Computed values

C3F6 (P-1)
functional: rVV10
remark: without LO-TO splitting
highest phonon wavenumber at q = 0 (without LO–TO splitting): 1740 cm^-1

Ba2SrZr3O9 (Pmm2)
functional: DFT-HSE06
computed bandgap: 4.8 eV